First-principles data

With rev-vdW-DF2, we obtain for the dissociation of adsorbed CH₃CHCH₂ into adsorbed CH₂CHCH₂ and adsorbed H on the Si-terminated (011) surface of IrSi (b < a < c setting) precovered with 15.3 Si per nm² (in-plane cell area 1.57 nm²) (remark: the barrier may be too high, as the path starts above the reactants' lowest state; the layer is metastable) a transition-state C–H bond length for the bond being broken of 1.43 angstrom, a magnitude of the imaginary frequency at the transition state in the rigid-slab approximation of 688 cm⁻¹, a net charge on the adsorbate at the saddle point (Bader partitioning) of -0.73 e and a zero-point energy correction to the forward activation energy of -0.18 eV. Calculations on CH₃C(CH₂)(CH₃)NH₂* on Pt(111) with optB88-vdW//rev-vdW-DF2 (remark: the same calculation in rev-vdW-DF2 missed its lab check) yield a formation energy w.r.t. CH₄(g) + NH₃(g) + H₂(g) of 1.41 eV. Calculations on K migration by the vacancy mechanism in VN (P-6m2) (on V's site, paired with a vacancy of V, rich limits set by the pure elements or spontaneous vacancies, ignoring other compounds) with optB86b-vdW on r²SCAN geometries (remark: the same calculation in r2SCAN missed its lab check; a structure wasn't relaxed in its final electronic state; diffusion in real samples may be far faster) yield an activation energy of diffusion with equilibrium vacancies, V-rich of 6.47 eV and an activation energy of diffusion with equilibrium vacancies, N-rich of 3.73 eV. Calculations on the reaction PdH* + Cl* + H2(g) → PdH2* + HCl(g) at a top Pd atom (originally bonded to 4 Cl) on α-PdCl₂, (110) surface (surface area of 1.55 nm² per cell) with r²SCAN+rVV10 (remark: not checked against measurements; a state may be metastable) yield a reaction energy of the ligand's uptake of 0.95 eV. Calculations on interstitial H in amorphous In-W oxide (In:W = 5:1) (mean over sites) with HSE06 hybrid DFT (remark: a learned potential made the glass; probably too shallow; leaves out levels buried in the valence band, so may be too shallow) yield an occupied H single-particle level referenced to the conduction band edge, charge -1 of -2.49 eV. Calculations on a Mo atom (in Cl2Mo; bonded to 2 Cl, and to 3 O of the surface) of the adsorbed product of the step O-H* + (O)2MoCl3* → (O)3MoCl2* + HCl (earlier: MoCl5 binds at O-H and loses Cl as HCl, then the grafted group loses Cl as HCl to another O-H) on amorphous SiO₂ with 4.1 OH groups/nm² (at a coverage of 0.69/nm²) with PBEsol ΔSCF on r²SCAN+rVV10 geometries (remark: its lab check passed, but had no case like this; one small patch, and a learned potential made the glass; the surface is metastable, as it has a lower form; its calibration, in a metal, may not carry over; the product may have lower forms; about the mean of a spin-split line; functionals disagree widely; less sure for a transition metal in a compound) yield a BE(Mo 3d5/2) relative to E_vac of the surface prior to adsorption (single-line experimental calibration) of 237.87 eV. With optB86b-vdW on r²SCAN geometries, we obtain for zinc diffusion by exchange with a vacancy in Nb₄N₃ (I4/mmm) (substitutional on the Nb site, paired with V_Nb) (remark: the same calculation in r2SCAN missed its lab check) an activation energy of diffusion at a fixed vacancy concentration of 3.23 eV. Calculations on SiMe3(NMe2) adsorbed on bare β-Si3N4(10-10) (coverage 0.76 per nm², intact) with r²SCAN+rVV10 (remark: a bond of the surface opens) yield an E_def,surf of 0.68 eV, a ΔE_def of the adsorbate of 0.50 eV, an adsorbate-surface interaction energy E_int at the adsorbed geometry of -4.25 eV and a non-local dispersion part of the adsorption energy of -0.53 eV. Calculations on a freestanding (001)-oriented Hf₀.₅Zr₀.₅O₂ thin film 6 cation layers thick, cut from the ferroelectric orthorhombic Pca2_1 phase (polarization along c, alternating Hf and Zr planes, 1×2 surface cell, 2 × (OH⁻ on +P, H⁺ on −P), 1 Ba on Hf sites and 1 O vacancy per 53 Å² cell, dopants mid-film) with r²SCAN on r²SCAN+rVV10 geometries (remark: not checked against measurements; includes a rearrangement of a face) yield an E_sol(Ba) per Ba, rocksalt BaO absorbed, monoclinic HfO₂ expelled of 0.433 eV per Ba. With ωB97M-V/SMD//B3LYP-D4, we obtain for the third transition state in the aqueous cleavage of the Ge-Ge bond of Ge(OGeH3)3-GeH3 (a cluster model of germanium under its native oxide) by HF (3 further explicit waters, etchant at 1 mol/L, associative path; at this point: 2 H transfers) a central Ge atomic charge (IAO) of 1.80 e and a net atomic charge of the leaving Ge from IAO population analysis of -0.30 e. With r²SCAN + Landauer transport, we obtain for Ti substituting for Al at the Σ3 (111)[1-10] symmetric tilt grain boundary in CsCl-type RuAl (3.24 solute atoms per nm²) (remark: this method missed its lab check on pure metals' clean boundaries; the solute hardly binds there; the solute's site lies off the boundary plane; may not be converged) an excess specific resistance relative to the clean boundary of -0.040 fΩ m², a resistance-area product of 1.47 fΩ m², a R̄ of 67.1 % and an area-normalised Landauer conductance, G/A of 0.4570 ×10¹⁵ S/m². Calculations on the reaction H2(g) → H* + H* (dissociative adsorption) at the two atoms of one dimer (bare As and bare As) on adsorbate-free InAs(001)-β2(2×4) (top-layer dimer, 2.96 nm² cell) with HSE06-D3(BJ)//r²SCAN+rVV10 (remark: r2SCAN+rVV10 missed its lab check on barriers) yield a surface reaction barrier from the adsorbed reactant, E_act of 2.37 eV, a TS energy vs. separated reactants of 2.23 eV, an energy barrier of the reverse step of 1.50 eV and an overall kinetic barrier (largest cumulative energy climb between any state and a later one) of 2.37 eV. With RPBE-D3//r²SCAN+rVV10, we obtain for CO on AlN(101̄0) capped by one F per surface Al and one H per surface N (adsorbed as the whole molecule, 1.08 per square nanometre) (remark: not checked against measurements) an E_slab+ads − E_slab − E_ads,free of -0.25 eV. With r2SCAN meta-GGA, we obtain for RuSi (ruthenium monosilicide) (Pm3̄m) (under [100] uniaxial compressive stress) (remark: past the first instability in r2SCAN) a lateral strain in the [010] direction at 12% axial compression of 3.3 %, a lateral strain in the [010] direction at 14% axial compression of 4.1 %, a lateral strain in the [010] direction at 16% axial compression of 5.9 %, a lateral strain in the [010] direction at 17% axial compression of 7.1 % and a lateral strain in the [010] direction at 18% axial compression of 8.4 %. With DD-RSH-CAM, we obtain for rhenium on the calcium site (Re_Ca) in fluorite calcium fluoride (remark: spin-orbit coupling matters here, and is left out; less sure for a partly filled d or f shell; the host's gap may be too wide) a triple acceptor level (-3/-2) above E_v of 11.89 eV, a triple acceptor level (-3/-2) below E_c of 1.45 eV, a transition level (-4/-3) above E_v of 12.62 eV and a transition level (-4/-3) below E_c of 0.73 eV. With binary-encounter-Bethe (BEB) theory on G0W0 levels//ωB97X-D3(BJ), we obtain for gaseous HfCp2F (name: bis(cyclopentadienyl)fluorohafnium) (remark: not checked against measurements) an electron collisional ionisation rate coefficient in a Maxwellian plasma with kT_e = 2 eV of 2.2e-15 m³/s, an electron collisional ionisation rate coefficient in a Maxwellian plasma with kT_e = 3 eV of 1.1e-14 m³/s, an electron collisional ionisation rate coefficient in a Maxwellian plasma with kT_e = 5 eV of 5.3e-14 m³/s and an electron collisional ionisation rate coefficient in a Maxwellian plasma with kT_e = 10 eV of 2.3e-13 m³/s. Calculations on an In atom (bonded to 5 O; 3.52 Å from the defect) at an O vacancy (charge 0; the missing O was bonded to 3 In; nearest metals In at 1.3 Å, In at 1.7 Å, In at 3.4 Å, Zn at 3.5 Å and In at 3.5 Å) in amorphous In-Zn-O with In:Zn = 2:1 with HSE06 on r²SCAN geometries (remark: such values missed their lab check, which had only other elements; a learned potential made the glass; the structure isn't a minimum in HSE06; it may ionize in a larger cell; includes a lasting rearrangement of the glass; the sign means little, as η is near 1) yield a ¹¹⁵In quadrupolar coupling constant C_Q of 134 MHz. With r²SCAN on HSE06 geometries, we obtain for lutetium on the hafnium site (Lu_Hf) in polar orthorhombic hafnium dioxide (Pca2₁) (charge 0, spin 1/2, about C1 symmetry, nucleus: Hf with 7 O at 2.03 to 2.21 Å, 2.18 Å from the atom with the most spin) (remark: a lower, rearranged state exists; the defect's images may have set the spin's place; the electron may be partly the host's own; the isotropic part lacks core polarization) an A_iso(¹⁷⁷Hf) of -21.1 MHz and a ¹⁷⁷Hf dipolar HFC A_dip (A∥ = A_iso + 2A_dip) of 0.59 MHz. With LAK on r²SCAN geometries, we obtain for an In atom (with a share of the trapped electrons; neighbours O at 2.18, 2.18, 2.28 and 2.34 Å; nearest metal In at 3.16 Å; 2.04 Å from the defect) at an O vacancy (charge 0; the missing O was bonded to 3 In and 1 Zn; nearest metals In at 2.0 Å, Zn at 2.4 Å, In at 2.5 Å, In at 2.5 Å and In at 3.0 Å) in amorphous indium gallium zinc oxide with an atomic ratio of In:Ga:Zn = 1:3:6 (remark: such values missed their lab check, which had only other elements; a learned potential made the glass; it may ionize in a larger cell; the sign means little, as η is near 1) a ¹¹⁵In quadrupolar coupling constant C_Q of 185 MHz and an asymmetry parameter η of the electric field gradient tensor of 0.92. Calculations on scandium on the silicon site adjacent to magnesium on the silicon site (Sc_Si–Mg_Si) in 4H-silicon carbide (minimum-energy configuration at every charge state) with HSE06 hybrid DFT (remark: the spin is unsure; not checked against measurements) yield a formation enthalpy change ΔH_f of the defect (q = +1, E_F = E_VBM) at -1.5% hydrostatic volumetric strain of 367 meV, a formation enthalpy change ΔH_f of the defect (q = +1, E_F = E_VBM) at +1.5% hydrostatic volumetric strain of -364 meV, an E_form(ε_biax = -2%) − E_form(ε_biax = 0), (001) plane, q = +1, E_F = E_V of 1054 meV, an E_form(ε_biax = +2%) − E_form(ε_biax = 0), (001) plane, q = +1, E_F = E_V of -961 meV, a formation energy at -1% strain under [100] uniaxial stress relative to the unstrained crystal, charge state +1, energetically most favourable orientation, Fermi level at the valence band maximum of 253 meV and a formation energy at +1% strain under [100] uniaxial stress relative to the unstrained crystal, charge state +1, energetically most favourable orientation, Fermi level at the valence band maximum of -179 meV. With LAK with a full core hole on r²SCAN geometries, we obtain for an O atom (neighbours Ga at 1.82 Å (which has 4 O), Ga at 1.95 Å (4 O), Zn at 1.99 Å (4 O)) in amorphous Ga-Zn-O with Ga:Zn = 5:1 (pristine, quenched model 6, 1 eV broadening, energies calibrated against the measured ZnO peak) (remark: such values missed their lab check; a learned potential made the glass) an O K-edge absorption threshold (taken at a cross-section of 0.25 Mb) of 532.20 eV, an O K-edge absorption centroid position in the 528–548 eV window of 538.72 eV, a photon energy of the 1st of 4 absorption maxima at the oxygen K edge of 533.5 eV, an energy of the 2nd of 4 maxima in the oxygen K-edge X-ray absorption spectrum of 536.7 eV, an O K-edge XAS peak energy E_peak (3rd of 4) of 539.5 eV and an O K-edge NEXAFS peak position (4th of 4) of 546.6 eV. With r²SCAN+rVV10, we obtain for one H2O molecule in amorphous-phase ZrSiO₄ (at one cell's bottleneck, in a ring of 1 Zr, 6 Si and 7 O atoms, centred 1.88 Å from the nearest atom of the undisturbed glass, closest contact H to O 1.92 Å, at the transition state) (remark: a learned potential made the glass; for the intact gas, which may also react with the glass; a lower path may be missing) a 7th highest harmonic eigenfrequency of the guest with the glass immobilised of 330 cm⁻¹ and a 8th highest harmonic eigenfrequency of the guest with the glass immobilised of 260 cm⁻¹. Calculations on the reaction step from RhCl(CO)₂* and BH₂* to Rh(CO)₂* and BH₂Cl* on the Rh(100) facet with optB88-vdW//rev-vdW-DF2 (remark: the same calculation in rev-vdW-DF2 missed its lab check; only an estimate, as no saddle converged; further bonds break past the saddle) yield an activation energy E_a (reference: reactants adsorbed separately) of 1.07 eV. Calculations on an In atom (bonded to 6 O; 3.25 Å from the defect) at an O vacancy (charge +2; the missing O was bonded to 2 In and 2 Zn; nearest metals Zn at 2.2 Å, Zn at 2.7 Å, In at 2.8 Å, In at 3.0 Å and Zn at 3.1 Å) in amorphous In-Zn oxide (In:Zn = 1:2) with LAK on r²SCAN geometries (remark: such values missed their lab check, which had only other elements; a learned potential made the glass) yield a ¹¹⁵In quadrupolar coupling constant C_Q of 279 MHz. Calculations on an O vacancy with added F near the interface of SiO2 on the polar faces of 4H-SiC (5.0 Å into the amorphous SiO2 from interface 1, the Si face, (0001), of 4H-SiC against SiO2) with r2SCAN meta-GGA (remark: one site in one model; one charge is only metastable; the same calculation in HSE06 missed its lab check) yield a position of the 0/-1 charge transition level relative to the valence-band maximum of 4H-SiC of 2.68 eV. Calculations on gaseous OsOCl3 (name: trichlorooxoosmium) with binary-encounter-Bethe (BEB) theory on G0W0 levels//ωB97X-D3(BJ) (remark: not checked against measurements) yield an electron collisional ionisation rate coefficient in a Maxwellian plasma with kT_e = 2 eV of 3.4e-16 m³/s, an electron collisional ionisation rate coefficient in a Maxwellian plasma with kT_e = 3 eV of 3.1e-15 m³/s, an electron collisional ionisation rate coefficient in a Maxwellian plasma with kT_e = 5 eV of 2.1e-14 m³/s and an electron collisional ionisation rate coefficient in a Maxwellian plasma with kT_e = 10 eV of 1.1e-13 m³/s. Calculations on the OH⁻-induced splitting of the Si–N bond of the water-solvated silicon nitride cluster SiF₃-NHSi(NH₂)₃ (microsolvated by 3 extra waters, 1 mol/L etchant, associative route, not the most favorable path found) with ωB97M-V/C-PCM//B3LYP-D4 (remark: this method missed its lab check; ωB97M-V's Si-N barriers are far below those from measured etch rates) yield a Gibbs free energy barrier at 25 °C (largest rise from the reactants or any preceding minimum) of 64.2 kJ/mol. Calculations on SiH₃N(CH₃)₂(ads) → SiH₂N(CH₃)₂(ads) + H(ads) on Ni-terminated δ-Ni₂Si(100) (axes b < a < c), Cl-precovered at 5.7 nm⁻² (in-plane cell area 1.05 nm²) with optB88-vdW//rev-vdW-DF2 (remark: the same calculation in rev-vdW-DF2 missed its lab check on clean surfaces' barriers; the layer rearranges into a higher form than its reference, and a lower one may exist; it may split as it lands) yield an energy barrier for the surface reaction from the adsorbed initial state of 0.00 eV. Calculations on an ordered monolayer of the phosphonic acid C6H7O3P (R-PO(OH)2 → RPO3H* + H*, R = phenyl, H* on a surface anion) on bare tetragonal SrTiO3(001), TiO2-ended (4.95 molecules per nm², 3 per cell) with rev-vdW-DF2 (remark: not every molecule is bonded to the surface; protons moved, so the layer isn't quite the equation's product) yield a mean count of surface attachment bonds of 1.33 per molecule and an average O(molecule)–Ti(surface) bond distance of 2.06 angstrom. With HISS, we obtain for tellurium at a substitutional site adjacent to gallium at a substitutional site (Te_Si–Ga_Si) in diamond cubic silicon (N↑ − N↓ equivalent to 0 μB at q = +1 and 1 μB at q = 0) (remark: depends on the cell's size) a mass-weighted lattice relaxation ΔQ between the +1 and 0 charge states of 0.61 amu^½ Å and a largest atom displacement on changing charge state, +1/0 of 0.03 angstrom. With DD-r²SCAN, we obtain for an aluminum vacancy (V_Al) in theta-aluminium oxide (Al sublattice position coordinated by 4 O atoms, mean separation 1.77 Å, total spin magnetization 1 μB (charge state -2), 0 μB (charge state -3)) (remark: an unsure charge correction; such barriers missed their lab check, and real ones can be far lower) a height of the crossing point above the initial-state minimum in the configuration coordinate diagram, electron capture at q = -2 of 1.97 eV, a Marcus electron-capture barrier, q = -2 of 1.78 eV and a Marcus barrier height for hole trapping at the defect with charge -3 of 0.69 eV. With TASK on r²SCAN geometries, we obtain for BAs (F-43m) with Te on 6.25% of the As sites (2.3×10²¹ cm⁻³) (periodic array of neutral dopants, at the undoped r2SCAN lattice, no spin-orbit coupling) (remark: not checked against measurements) a band velocity renormalization v/v_undoped at the Fermi surface (corrected for Brillouin-zone folding) of 1, an unfolded spectral weight at the Fermi level of 98 %, a fraction of the band's weight on tellurium at the Fermi surface of 9.4 % and a host band weight on the substitution site before doping (at the Fermi surface) of 3.5 %.